Formula	Symmetry	Functional	Remark	Result
K₄SSe	R3̄m	DFT (LDA)	doubtful	orientationally averaged effective hole mass (harmonic average) 2.977 m₀
KNa2P	Pmmn	DFT-PBEsol	doubtful: the gap is so narrow that the bands may be inverted	orientationally averaged effective hole mass (harmonic average) 0.224 m₀
KBa2BiO5	Immm	DFT-PBEsol	doubtful	orientationally averaged effective hole mass (harmonic average) 1.766 m₀
Pb₃ZnS₄	C2/m	DFT-PBEsol	-	orientationally averaged effective hole mass (harmonic average) 0.233 m₀; shear modulus (VRH average) 17.66 GPa; E_VRH 46.27 GPa; Poisson's ratio ν_H in the Hill approximation 0.310; v_L (polycrystal) 2.972 km s⁻¹
Ge3Ga3Sb3SeS2	P31m	r²SCAN+D3(BJ)	doubtful	orientationally averaged effective hole mass (harmonic average) 0.309 m₀
NaK₃Se₂	P4̄m2	optB88-vdW	doubtful	orientationally averaged effective hole mass (harmonic average) 3.073 m₀
ZrIrSb	F-43m	DFT-PBEsol	-	orientationally averaged effective hole mass (harmonic average) 0.361 m₀; shear modulus (VRH average) 74.45 GPa; E_VRH 194.1 GPa; c11 257.8 GPa; c12 118.2 GPa
Ba5Sb2OS	P4/mmm	TASK	-	orientationally averaged effective hole mass (harmonic average) 0.374 m₀
Ta₂Sr₃O₈	R3̄m	DFT-PBEsol	doubtful	orientationally averaged effective hole mass (harmonic average) 2.143 m₀
LiNaSe	P4/nmm	DFT-PBEsol	doubtful	orientationally averaged effective hole mass (harmonic average) 0.565 m₀
GaAl₂InTeSe₃	Cm	r²SCAN+D3(BJ)	-	orientationally averaged effective hole mass (harmonic average) 0.403 m₀; ω_max(Γ) of the simulation cell 374.6 1/cm; E_mix (ref. InGa₃TeSe₃ and InAl₃TeSe₃, both Cm) -15.41 meV/atom
ZnCN2	R-3m	DFT-r2SCAN	doubtful	orientationally averaged effective hole mass (harmonic average) 0.875 m₀
RbAgZnSe2	Cmme	HLE17	doubtful	orientationally averaged effective hole mass (harmonic average) 1.114 m₀
BeCsSb	P6̄m2	AM05	-	orientationally averaged effective hole mass (harmonic average) 0.302 m₀; shear modulus (VRH average) 21.05 GPa; E_VRH 51.01 GPa; c11 78.38 GPa; c12 21.10 GPa
Ag₂HgSiTe₄	I4̄2m	EV93	doubtful: the gap is so narrow that the bands may be inverted	orientationally averaged effective hole mass (harmonic average) 0.126 m₀
Ga₂BP₃	P3m1	revTPSS	-	orientationally averaged effective hole mass (harmonic average) 0.247 m₀
Ga₄Ba₂TeSe₇	Pm	BEEF-vdW	-	orientationally averaged effective hole mass (harmonic average) 0.804 m₀; E_mix (ref. BaGa₂Te₄ and BaGa₂Se₄, both Cccm) 6.733 meV/atom
Li₂Na₂SSe	P4mm	DFT-r2SCAN	doubtful	orientationally averaged effective hole mass (harmonic average) 0.745 m₀
SrCaAg₂Cl₆	R3	DFT-HSE06	doubtful	orientationally averaged effective hole mass (harmonic average) 1.450 m₀
HfTi2GeC4	P3m1	optB88-vdW	doubtful	orientationally averaged effective hole mass (harmonic average) 1.596 m₀
BiOsBa₂O₆	R3̄	vdW-DF2	not the ground state	orientationally averaged effective hole mass (harmonic average) 2.398 m₀; maximum local spin moment 1.880 μ_B
PdNaRbC₂	P3m1	TASK	doubtful	orientationally averaged effective hole mass (harmonic average) 0.571 m₀
PdRb₂F₃Cl	Amm2	DFT-r2SCAN	doubtful	orientationally averaged effective hole mass (harmonic average) 2.083 m₀
Na2AlGaS4	I-4	DFT-PBEsol	-	orientationally averaged effective hole mass (harmonic average) 0.692 m₀; shear modulus (VRH average) 11.42 GPa; E_VRH 30.98 GPa; c11 80.66 GPa; c12 29.27 GPa